{"formula": "α-cristobalite SiO2(101) with 4.9 OCH3 per nm²", "case": "Al atom (in AlCl2; bonded to 2 Cl, and to 2 O of the surface) of reacted AlCl3 (split into AlCl2 (on O) and CH3Cl (with CH3 from the slab, with no bond to the surface)), coverage 0.61 per nm²", "xc": "r²SCAN ΔSCF on r²SCAN+rVV10 geometries", "remark": "not checked against measurements; other products may be lower", "ΔBE(Al 2p3/2) vs. gas-phase AlCl3 (reference Al bonded to 3 Cl) [eV]": -2.84, "Al 2p3/2 CLS in the initial-state approximation, relative to Al bonded to 3 Cl in an isolated AlCl3 molecule [eV]": -2.11, "final-state term of ΔBE(Al 2p3/2) vs. gas-phase AlCl3 (reference Al bonded to 3 Cl) [eV]": -0.73}